Computed values

Calculations on the (0 1 0) facet of InPd4Sb3 (#44) (11.2 Å film) with PBEsol yield a γ_surf of 1.24 J/m^2.
Calculations on the (100) surface of Ti2NiZn5 (I4/mmm) (3.8 Å film) with MACE-MPA-0 (machine-learned potential) yield a γ_surf of 1.33 J/m^2.
With MACE-MPA-0 (machine-learned potential), we obtain for the (001) surface of Nb2Mo (I4/mmm) (4.9 Å film) a γ_surf of 2.09 J/m^2.
With PBEsol, we obtain for the (1 0 0) facet of ordered InP0.5As0.5 (#31) (10.6 Å film) a γ_surf of 0.64 J/m^2.
With PET-OMat-S (machine-learned potential), we obtain for the (100) surface of MgSbSe2I (C2/m) (13.2 Å film) a γ_surf of 0.13 J/m^2.
Calculations on the (1 0 0) facet of ordered AlP0.5As0.5 (#29) (6.8 Å film) with HSE06 yield a γ_surf of 0.39 J/m^2.
With r2SCAN+rVV10, we obtain for the (11-20) facet of ordered Sr0.5Ca0.5CuP (#164) (4.0 Å film) a γ_surf of 1.20 J/m^2.
With r2SCAN, we obtain for the (110) surface of TiNbMoAl (P4mm) (6.9 Å film) a γ_surf of 2.32 J/m^2.
Calculations on the (11-20) facet of MoPd3 (#166) (5.5 Å film) with PET-OMat-S (machine-learned potential) yield a γ_surf of 1.73 J/m^2.
With PET-OMAD-S (machine-learned potential), we obtain for the (1 0 0) facet of SrPd2Bi (#33) (11.6 Å film) a γ_surf of 0.67 J/m^2.
Calculations on the (001) surface of rock-salt GaP (Fm-3m) (12.7 Å film) with rSCAN (remark: doubtful: it includes the strain energy of another functional's geometry) yield a γ_surf of 0.44 J/m^2. When GaP (zinc-blende, F-43m) is measured, the surface energy is 1.9 J/m² ((110) face).
With HSE06, we obtain for the (10-10) facet of La3In2Ga (#164) (9.4 Å film) (remark: doubtful: it includes the strain energy of another functional's geometry) a γ_surf of 0.90 J/m^2.
With r2SCAN, we obtain for the (11-20) surface of RbRuF6 (R-3m) (11.7 Å film) a γ_surf of 0.11 J/m^2.
With HSE12s, we obtain for the (11-20) surface of NaLi4NBr2 (R-3m) (7.6 Å film) (remark: doubtful: it includes the strain energy of another functional's geometry) a γ_surf of 0.27 J/m^2.
With r2SCAN+rVV10, we obtain for the (11-20) surface of RbLi2YCl6 (R-3) (13.0 Å film) a γ_surf of 0.32 J/m^2.
With MACE-MPA-0 (machine-learned potential), we obtain for the (1 1 0) facet of BeGeAs2 (#122) (11.4 Å film) a γ_surf of 0.69 J/m^2.